Calculated properties

NiAl [Pm-3m], Ta on Al's site
functional: RPBE
remark: not checked against measurements
formation energy relative to that of Ta's most stable site (extreme Ni-rich limit, where a native defect costs no energy): 0.00 eV
formation energy relative to that of Ta's most stable site (extreme Al-rich limit, where a native defect costs no energy): 0.00 eV
formation energy relative to that of Ta's most stable site (chemical potentials midway between their two extremes): 0.00 eV

Al3Sc [No. 221], Ta_Al defect
functional: RPBE
remark: not checked against measurements
formation energy relative to that of Ta's most stable site (extreme Al-rich limit, where a native defect costs no energy): 2.26 eV
formation energy relative to that of Ta's most stable site (extreme Sc-rich limit, where a native defect costs no energy): 0.00 eV
formation energy relative to that of Ta's most stable site (chemical potentials midway between their two extremes): 0.78 eV